Computed values

Task: estimate the RPBE result for W5Si3 [I4/mcm] (W5Si3-type structure, in shear on (110) along [001], other stresses relaxed).
Answer: true shear stress τ at γ = 28% -0.71 GPa